compound & space group & case & theory & remark & result \\
\hline
gas-phase ligand exchange Mo((CH3)3CN)2Cl2 + Si2H6 → MoH((CH3)3CN)2Cl + SiH3SiH2Cl & - & - & ωB97M-V//ωB97X-D3(BJ) & - & Eckart tunneling factor at the highest transition state (100 °C) 1; Eckart tunneling factor at the highest transition state (200 °C) 1; Eckart tunneling factor at the highest transition state (300 °C) 1; Eckart tunneling factor at the highest transition state (400 °C) 1 \\
MgO & - & Al-for-Mg substitution next to a N-for-O substitution, charge +1, spin 1/2, about C2v symmetry, nucleus: Mg with 5 O at 2.10 to 2.11 Å and 1 N at 2.24 Å, 2.24 Å from the atom with the most spin & r2SCAN on HSE06 geometries & the isotropic part lacks core polarization & isotropic ²⁵Mg hyperfine coupling a 2.26 MHz; axial ²⁵Mg hyperfine coupling b (A∥ = a + 2b) -0.12 MHz \\
amorphous indium gallium zinc oxide with an atomic ratio of In:Ga:Zn = 5:1:3 & - & O atom (of a hydroxyl; neighbours In at 2.24 Å (which has 5 O), In at 2.25 Å (6 O), In at 2.26 Å (5 O); H at 1.023 Å; 1.02 Å from the defect) at an O vacancy holding two H (charge +2; as one H on metal and a hydroxyl; the missing O was bonded to 2 In and 2 Zn; nearest metals In at 1.9 Å, Zn at 2.1 Å, Zn at 2.2 Å, In at 2.6 Å and Zn at 3.7 Å) & DFT (r2SCAN) & such values missed their lab check; a learned potential made the glass & quadrupole coupling C_Q of ¹⁷O -3.16 MHz; field-gradient asymmetry η 0.76 \\
perovskite (BaTiO3)_8 containing 4 Ba-site Nd and 4 Ti-site Al & - & one quasi-random supercell, σ = 0, SG Cc, pseudocubic setting a ≤ b ≤ c, one domain, 0 K, clamped (constant strain) & DFT (LDA) & the same calculation in r2SCAN+rVV10 missed its lab check & lowest principal static permittivity 43.7; middle principal static permittivity 48.1; highest principal static permittivity 59.9 \\
Si & Fd-3m, cubic & As_i at the Lomer dislocation, Burgers vector 1/2⟨110⟩, line along ⟨110⟩, glide plane (001), core structure: 5/7 ring, one defect per 15.4 Å of line & HSE06 on r2SCAN geometries & the same calculation in r2SCAN missed its lab check; the crystal between the cell's cores is strongly sheared & binding energy to the dislocation (positive if they attract, Fermi level at mid-gap, charge -1 at the core and 0 in the bulk) 3.10 eV; binding energy to the dislocation (positive if they attract, charge 0) 3.00 eV; binding energy to the dislocation (positive if they attract, charge -1) 3.33 eV \\
W_i in amorphous Zr2Al2O7 & - & 0 charge state, average over supercells & HSE06 on r2SCAN geometries & not checked against measurements; a learned potential made the glass; an electronic state is unsure; a lower path may be missing & barrier to migrate 10 Å from its lowest site 3.55 eV \\
distorted cubic TaN(100) without adsorbates & - & C atom (bonded to 3 H and Ga) of intact adsorbed GaMe3, coverage = 0.65/nm2 & RPBE ΔSCF on r2SCAN+rVV10 geometries & not checked against measurements; the thin slab distorts; the surface is metastable, as it has a lower form; the slab is probably too thin, so it may be 0.4 eV off & core-level C 1s binding-energy shift (relative to C bonded to 3 H and Ga in gaseous GaMe3, after adding the adsorbate-free surface's work function) -1.86 eV \\
*CHCHCCHCHCHCCH → *CHCHCCHCHCHCC + *H over Rh(100) & - & - & optB88-vdW//rev-vdW-DF2 & not checked against measurements & reaction energy (each species adsorbed separately) 0.27 eV \\
adsorbate-free GaSb(110) & - & neutral Be atom on Ga's site, 1.58 nm² surface cell & HSE06-D3(BJ)//r2SCAN+rVV10 & r2SCAN+rVV10 missed its lab check; its electronic state is in doubt & segregation energy from the sixth atomic layer to the top atomic layer (negative if favourable) 0.30 eV; segregation energy from the sixth atomic layer to the second atomic layer (negative if favourable) 0.11 eV; segregation energy from the sixth atomic layer to the third atomic layer (negative if favourable) -0.01 eV; segregation energy from the sixth atomic layer to the fourth atomic layer (negative if favourable) -0.02 eV \\
Ni2Al3 & P-3m1, trigonal & Ir-for-Al substitution, lowest of the nonequivalent sites, elemental-reference or zero-vacancy-energy bounds for the rich limits, equilibrium with other compounds disregarded & optB86b-vdW on r2SCAN geometries & not checked against measurements & solution energy (Ni-rich, Ir from bulk Ir) 0.26 eV; solution energy (Al-rich, Ir from bulk Ir) 1.29 eV \\
zb-GaN:Be,Hf with Be on 16.7% and Hf on 16.7% of cation sites & - & fully relaxed, single Ga32Be8Hf8N48 SQS & r2SCAN+rVV10 & - & volume per cation site 22.54 Å³ \\
oxidative attack of aqueous H2O2, together with HF, on the Si–Ge bond of the SiGe model cluster Si(GeH3)2(OH)-GeH3 & - & 3 additional explicit water molecules, 1 M preassociated etchant, stepwise oxidation & r2SCAN-D4/SMD//B3LYP-D4 & this method missed its lab check; the change with temperature is unreliable; a structure keeps a stray imaginary mode; ωB97M-V's barriers for Ge and SiGe are far above those from measured etch rates & log10 of the Eyring rate per bond in s⁻¹ (80 °C, 1 mol/L of preassociated etchant) -0.3 \\
hexagonal La2O3 & - & Fe-for-La substitution, spin-polarized, total moment 5 μB at charge state +4 and 4 μB at charge state +3 & hybrid DFT (HSE06) & the same atoms are lower as another defect; may be a broken-symmetry spin state & mass-weighted displacement ΔQ between the charge states (+4/+3) 3.08 amu^½ Å; largest displacement of an atom between the charge states (+4/+3) 0.44 Å \\
gas-phase dissociation MnCp(CO)2(PH3) → MnCp(CO)2 + PH3 & - & - & PBE0-D3(BJ)//ωB97X-D3(BJ) & not checked against measurements; the double hybrid and the other functionals disagree; a ground state's spin is unsure & bond dissociation energy at 0 K 1.46 eV \\
second transition state in the aqueous oxidation of the In-P bond of In(OH)2(H2O)-PH2 (a cluster model of InP) by H2O2 with H3O⁺ & - & 3 further explicit waters, etchant at 1 mol/L, its parts already together, multistep oxidation; at this point: In-O forms & ωB97M-V/SMD//B3LYP-D4 & - & In-P Wiberg bond order (bond to the leaving group) 0.63; intrinsic atomic orbital charge on the central In 1.43 e; intrinsic atomic orbital charge on the leaving P 0.80 e; In-O Wiberg bond order (forming bond) 0.11 \\
interstitial O near the interface of amorphous Al2O3 on bixbyite In2O3(001) & - & 0.0 Å into the amorphous Al2O3 from interface 2, bonded to 2 Al + 1 O at charge +2, bonded to 4 In at charge -2 & DFT (r2SCAN) & one site in one model; the defect moves or rebonds away from this site; its depth differs with its charge; the same calculation in HSE06 missed its lab check & effective correlation energy U (charge -1) -0.65 eV \\
reaction of adsorbed Pt(CH2CHCH2) with adsorbed H to give adsorbed Pt and adsorbed CH3CHCH2 on the (111) surface of platinum & - & - & harmonic transition-state theory on optB88-vdW//rev-vdW-DF2 & the same calculation in rev-vdW-DF2 missed its lab check on barriers; the saddle is only one stage's, and another may be higher; DFT didn't follow the whole path & log10 of the forward rate constant in s⁻¹ (200 °C, per site at unit coverages) 2.7; log10 of the forward rate constant in s⁻¹ (300 °C, per site at unit coverages) 4.5; log10 of the forward rate constant in s⁻¹ (400 °C, per site at unit coverages) 5.7; log10 of the backward rate constant in s⁻¹ (300 °C, per site at unit coverages) 8.9 \\
dangling bond on twofold Si-coordinated N with F added near the Si3N4/Si(001) interface & - & 4.1 Å deep in a-Si3N4, measured from interface 2 & hybrid DFT (HSE06) & one site in one model; the site was built around H, so may be tight; a lower structure may be missing; not checked against measurements & passivation reaction energy (negative if exothermic) exchanging atoms with F2 molecules (Fermi level at mid-gap of Si) -0.04 eV; passivation reaction energy (negative if exothermic) from HF, releasing 1/2 H2 (Fermi level at mid-gap of Si) 2.87 eV \\
gaseous TaOCl & - & name: chlorooxotantalum & binary-encounter-Bethe (BEB) theory on G0W0 levels//ωB97X-D3(BJ) & not checked against measurements; a ground state's spin is unsure; spin-contaminated; lacks the spin-orbit correction & electron-impact ionization rate coefficient (Maxwellian electrons, kT = 2 eV) 5.5e-16 m³/s; electron-impact ionization rate coefficient (Maxwellian electrons, kT = 3 eV) 3.4e-15 m³/s; electron-impact ionization rate coefficient (Maxwellian electrons, kT = 5 eV) 1.8e-14 m³/s; electron-impact ionization rate coefficient (Maxwellian electrons, kT = 10 eV) 8e-14 m³/s \\
Mo((CH3)3CN)(N(CH3)2)2 adsorbed on Si-terminated Mo5Si3(110) & - & - & RPBE//rev-vdW-DF2 & the same calculation in rev-vdW-DF2 missed its lab check & formation energy (against Mo(s), CH4(g), NH3(g) and H2(g)) 9.41 eV \\
4H-SiC & - & B-for-C substitution next to a Ge-for-Si substitution, 4H polytype, charge 0, spin 1/2, on the hexagonal site of Si and the quasi-cubic site of C, about C1 symmetry, nucleus: Si with 3 C at 1.89 to 1.90 Å and 1 B at 1.91 Å, 1.91 Å from the atom with the most spin, mean of 2 alike & DD-PBE0 on HSE06 geometries & the isotropic part lacks core polarization & isotropic ²⁹Si hyperfine coupling a 17.8 MHz; axial ²⁹Si hyperfine coupling b (A∥ = a + 2b) 0.33 MHz \\
Pd_Ta in a-TaB2 & - & averaged over sites & DFT (r2SCAN) & not checked against measurements; a learned potential made the glass; sites were chosen for an easy hop of the host's atom & barrier to hop into a neighbouring Ta vacancy 0.50 eV \\
adsorbate-free Re(0001) surface & - & ordered monolayer of the carboxylic acid C13H26O2 (R-COOH → RCOO* + ½ H2, R = dodecyl), 3.81 molecules/nm², 1 per cell & rev-vdW-DF2 & this kind of calculation missed its lab check; such tilts were far too large & tilt of the tails from the surface normal 50 degrees \\
InP & - & Bi-for-In substitution, lowest-energy configuration for each charge state & hybrid DFT (HSE06) & - & change in formation energy at a hydrostatic volume change of -1.5% (charge 0) 100 meV; change in formation energy at a hydrostatic volume change of +1.5% (charge 0) -97 meV; change in formation energy at -2% biaxial strain in the (001) plane (charge 0) 110 meV; change in formation energy at +2% biaxial strain in the (001) plane (charge 0) -131 meV; change in formation energy at -1% strain under uniaxial stress along [110] (charge 0) 26 meV; change in formation energy at +1% strain under uniaxial stress along [110] (charge 0) -35 meV \\
stibnite (Sb2S3) & - & P interstitial defect & hybrid DFT (HSE06) & a lower state may be missing; a charge may not be stable; this method missed its lab check & transition level above valence band (-1/-3) 1.61 eV; transition level below conduction band (-1/-3) 0.23 eV \\
bare NiSi(010), in the setting Pnma, whose b is the shortest axis & - & Zr atom (bonded to 3 N and 5 C, and to Si and Ni of the surface) of intact adsorbed ZrCp(NMe2)3, coverage 0.44 per nm² & r2SCAN ΔSCF on r2SCAN+rVV10 geometries & not checked against measurements; the thin slab distorts; the surface is metastable, as it has a lower form; partly dissociated, with a bond stretched by over 18%; less sure for a transition metal in a compound & core-level Zr 3d5/2 binding-energy shift (relative to Zr bonded to 3 N and 5 C in gaseous ZrCp(NMe2)3, after adding the adsorbate-free surface's work function) 0.14 eV; initial-state part of the Zr 3d5/2 shift (relative to Zr bonded to 3 N and 5 C in gaseous ZrCp(NMe2)3, after adding the adsorbate-free surface's work function) 2.71 eV; final-state (screening) part of the Zr 3d5/2 shift (relative to Zr bonded to 3 N and 5 C in gaseous ZrCp(NMe2)3, after adding the adsorbate-free surface's work function) -2.57 eV \\
CH3 adsorbed on Ru/Si-terminated CsCl-type RuSi(110) precovered with 6.2 CO per nm² & - & surface cell area 0.97 nm² & optB88-vdW//rev-vdW-DF2 & the same calculation in rev-vdW-DF2 missed its lab check on clean surfaces; the surface itself rearranges & adsorption energy (negative if bound) -2.19 eV; change in adsorption energy from the clean surface (positive if weaker) -0.39 eV \\
amorphous indium gallium zinc oxide with an atomic ratio of In:Ga:Zn = 4:1:1 & - & O atom (bonded to 3 In and 1 Zn at 2.13 to 2.23 Å), non-defective cell, melt-quench realization 5 & LAK on r2SCAN geometries & such values missed their lab check; a learned potential made the glass & quadrupole coupling C_Q of ¹⁷O -2.33 MHz \\
wurtzite GaN with 25% Be and 25% Ge on the cation sublattice & - & fully relaxed, single Ga24Be12Ge12N48 SQS & DFT-PBEsol & the same calculation in r2SCAN+rVV10 missed its lab check & optical permittivity perpendicular to c 5.74; optical permittivity along c 5.93 \\
antipolar orthorhombic (Pbca) HfO2 with Al on 3.12% of the cation sites and V on 3.12% of the cation sites & - & stress-free, one quasi-random Hf30AlVO64 cell & r2SCAN+rVV10 & not checked against measurements & shortest edge of the pseudocubic cell 4.973 Å; middle edge of the pseudocubic cell 5.031 Å; longest edge of the pseudocubic cell 5.193 Å \\
polar Pca2₁ phase of ZrO2 with 6.25 cat.% Ga and compensating vacancies on 1.56% of O sites & - & (001) epitaxial film, biaxial strain of -2%, alloy modelled by one Zr30Ga2O63 SQS, spatially uniform switching by oxygen transit through the metal planes, via Pbcm & DFT (LDA) & not checked against measurements & switching barrier 108.8 meV per formula unit; energy of the reversed state relative to the start, with the dopants left in place 12.5 meV per formula unit; spontaneous polarization (half the charge switched along c) 72.1 μC/cm² \\
Zn on Ga's site with added H near the interface of Al2O3 on GaN(0001) & - & distance from interface 1 3.4 Å, within GaN, (0001) Ga-face in contact with Al2O3 & hybrid DFT (HSE06) & one site in one model; not checked against measurements & binding energy (positive if bound) relative to interstitial H 5.1 Å into the GaN (Fermi level at the VBM of GaN) 0.84 eV; binding energy (positive if bound) relative to interstitial H 5.1 Å into the GaN (Fermi level at mid-gap of GaN) 1.18 eV; binding energy (positive if bound) relative to interstitial H 5.1 Å into the GaN (Fermi level at the CBM of GaN) 0.49 eV \\